Calculated properties

Al$_2$Si$_2$O$_7$ [P2$_1$/m, #11] by r²SCAN → m$_e$* 0.44 mₑ
InGa$_4$AlP$_6$ [Pmm2, #25], uniaxial strain ∥ [001]: +3%, transverse dimensions constant by HSE06 → m$_e$* 0.41 mₑ